According to HSE03, Ta5NbN3 [R3, no. 146] has a DOS near E_F (about ±0.4 eV) of 0.363 states/eV per atom.

According to HSE06@PBE, the (100) surface of Ga5PAs4 [Imm2] (6.0 Å film) has a calculated minimum direct band gap of 1.146 eV. Measurements on bulk GaP0.2As0.8 (alloy, F-43m) find a band gap of 1.65 eV (300 K, direct, electroreflectance).

At the PBEsol level, the (10-11) face of AlB2-type TiB2 [P6/mmm, no. 191] (thickness t = 10.1 Å) shows a surface energy σ of 3.5 J/m².

At the r2SCAN+D3(BJ) level, ZrSn2S6 [P-31m, no. 162] shows an atomic volume of 23 Å³/atom.

According to HSEsol, the (11-20) surface of MgBe2P2 [P-3m1] (9.1 Å film) (remark: doubtful: it includes the strain energy of another functional's geometry) has a surface energy σ of 1.0 J/m².

At the HISS level, the (001) face of Sc3Ag2Ga4 [C2/m, no. 12] (thickness t = 14.5 Å) (remark: doubtful: it includes the strain energy of another functional's geometry) shows a surface energy σ of 1.2 J/m².

According to r2SCAN+D4, neutral Vac_Sr in SrAg3Ga2 [P6/mmm, no. 191] (36-atom supercell, referenced to the pure elements) has a formation enthalpy of 2.2 eV.

At the PET-OMat-S (machine-learned potential) level, Y4Sb3Te [Cmmm, no. 65] shows a polycrystalline shear modulus in the Voigt-Reuss-Hill approximation of 33.20 GPa, a Hill-averaged Young's modulus of 84.03 GPa, a largest normal-mode wavenumber at the simulation cell's Brillouin-zone center of 167.2 1/cm, a VRH Poisson's ratio of 0.266, a longitudinal wave velocity of the polycrystalline aggregate of 4.194 km s⁻¹ and a speed of sound (shear waves, polycrystal) of 2.370 km s⁻¹.

At the r2SCAN level, Li_Mg (next to 12 Mg) in Mg7Au [Fm-3m, no. 225] (1 out of 56) shows an a-axis length of 8.704 Å, an average distance from the dopant site to its 12 nearest neighbors of 3.062 Å and a relative change in mean atomic volume of -0.427 %.

According to HSE06, Rb2MnHgCl6 [R-3, no. 148] (remark: not the ground state) has a ΔH_f of -1.5 eV per atom.

According to PBEsol, Fe9Se2S6 [I4/mmm, no. 139] has a theoretical density of 6.013 g/cm^3, an average nearest-neighbor distance of 2.167 Å, an a-axis length of 6.775 Å, a cell length c of 10.26 Å, an average distance between Se and its 4 nearest neighbours of 2.328 Å and an average distance between S and its 4 nearest neighbours of 2.169 Å.

At the r2SCAN+rVV10 level, Pb_Sn (site 1 of 5) in Sn5Ge5Si6 [P1, no. 1] (1 out of 10) shows a calculated HOMO-LUMO energy gap ΔE_HL of 0.000 eV.

According to MS0, neutral Hg_S (site 1 of 4) in Cd6HgS4Se3 [R3m, no. 160] (calculated in a cell of 42 atoms) has a calculated largest gap near E_F of 0.743 eV and a calculated HOMO-LUMO energy gap ΔE_HL of 0.000 eV.

According to TASK, the (100) surface of InGa5N6 [C2] (9.7 Å film) has an ionisation energy of 5.8 eV.

At the r2SCAN+rVV10 level, the (11-20) face of Sc4NiCu2Ga [R-3m, no. 166] (thickness t = 4.5 Å) shows a work function Φ of 3.6 eV.

At the PBEsol level, the (11-20) surface of Sr2IrZn [R3m] (6.5 Å film) shows a work function Φ of 3.0 eV.